Simulation summary

1. C16H17ClO (P-1): r²SCAN+rVV10 mean atoms-in-molecules (AIM) charge on C 0.06 e, mean atoms-in-molecules (AIM) charge on H 0.03 e, mean atoms-in-molecules (AIM) charge on O -1.21 e, mean atoms-in-molecules (AIM) charge on Cl -0.26 e
2. La2Au2Sb (lanthanum gold antimonide) (P4/mbm): r²SCAN+rVV10 mean atoms-in-molecules (AIM) charge on La 1.57 e, mean atoms-in-molecules (AIM) charge on Au -1.19 e, mean atoms-in-molecules (AIM) charge on Sb -0.77 e
3. Sr-Pt-Au-In compound SrPtAu2In (Imm2): DFT (r2SCAN) mean atoms-in-molecules (AIM) charge on Sr 1.46 e, mean atoms-in-molecules (AIM) charge on Pt -0.95 e, mean atoms-in-molecules (AIM) charge on Au -0.62 e, mean atoms-in-molecules (AIM) charge on In 0.72 e
4. Mn3PtO8 (manganese platinum oxide) (R-3m): r²SCAN+U+rVV10 mean atoms-in-molecules (AIM) charge on Mn 1.99 e, mean atoms-in-molecules (AIM) charge on Pt 1.62 e, mean atoms-in-molecules (AIM) charge on O -0.95 e
5. VCuSb (I4/mmm): DFT (r2SCAN) mean atoms-in-molecules (AIM) charge on V 0.80 e, mean atoms-in-molecules (AIM) charge on Cu -0.30 e, mean atoms-in-molecules (AIM) charge on Sb -0.49 e
6. ScPSe2S2 (P-1): r²SCAN+rVV10 mean atoms-in-molecules (AIM) charge on Sc 1.82 e, mean atoms-in-molecules (AIM) charge on P 1.09 e, mean atoms-in-molecules (AIM) charge on Se -0.60 e, mean atoms-in-molecules (AIM) charge on S -0.86 e
7. Sr-Pd-Ga compound SrPd3Ga4 (P4/mmm): DFT (r2SCAN) mean atoms-in-molecules (AIM) charge on Sr 1.41 e, mean atoms-in-molecules (AIM) charge on Pd -0.95 e, mean atoms-in-molecules (AIM) charge on Ga 0.36 e
8. Cr2S2BrCl (Pmm2): r²SCAN+rVV10 mean atoms-in-molecules (AIM) charge on Cr 1.46 e, mean atoms-in-molecules (AIM) charge on S -0.90 e, mean atoms-in-molecules (AIM) charge on Br -0.51 e, mean atoms-in-molecules (AIM) charge on Cl -0.60 e
9. LaCoC2 (lanthanum cobalt carbide) (P4_1): DFT (r2SCAN) mean atoms-in-molecules (AIM) charge on La 1.68 e, mean atoms-in-molecules (AIM) charge on Co 0.15 e, mean atoms-in-molecules (AIM) charge on C -0.91 e
10. Y2CSe (P63/mmc): DFT (r2SCAN) mean atoms-in-molecules (AIM) charge on Y 1.86 e, mean atoms-in-molecules (AIM) charge on C -2.30 e, mean atoms-in-molecules (AIM) charge on Se -1.41 e
11. K2Li2PuSe4 (C2/m): r²SCAN+rVV10 mean atoms-in-molecules (AIM) charge on K 0.81 e, mean atoms-in-molecules (AIM) charge on Li 0.87 e, mean atoms-in-molecules (AIM) charge on Pu 1.82 e, mean atoms-in-molecules (AIM) charge on Se -1.29 e
12. Li2Ti2RhIrGa2 (P-4m2): DFT (r2SCAN) mean atoms-in-molecules (AIM) charge on Li 0.83 e, mean atoms-in-molecules (AIM) charge on Ti 1.34 e, mean atoms-in-molecules (AIM) charge on Rh -1.82 e, mean atoms-in-molecules (AIM) charge on Ir -2.21 e, mean atoms-in-molecules (AIM) charge on Ga -0.15 e
13. C16H14MnN8 (P2_1/c): r²SCAN+rVV10 mean atoms-in-molecules (AIM) charge on Mn 1.58 e, mean atoms-in-molecules (AIM) charge on C 0.57 e, mean atoms-in-molecules (AIM) charge on N -1.44 e, mean atoms-in-molecules (AIM) charge on H 0.06 e
14. MgPtTeO6 (P-31c): DFT (r2SCAN) mean atoms-in-molecules (AIM) charge on Mg 1.79 e, mean atoms-in-molecules (AIM) charge on Pt 1.65 e, mean atoms-in-molecules (AIM) charge on Te 3.37 e, mean atoms-in-molecules (AIM) charge on O -1.14 e
15. Ti-Mo-Ni compound Ti2MoNi (Fm-3m): DFT (r2SCAN) mean atoms-in-molecules (AIM) charge on Ti 1.21 e, mean atoms-in-molecules (AIM) charge on Mo -1.16 e, mean atoms-in-molecules (AIM) charge on Ni -1.27 e
16. LaNb3O9 (lanthanum niobium oxide) (P2_1/m): DFT (r2SCAN) mean atoms-in-molecules (AIM) charge on La 2.24 e, mean atoms-in-molecules (AIM) charge on Nb 2.90 e, mean atoms-in-molecules (AIM) charge on O -1.21 e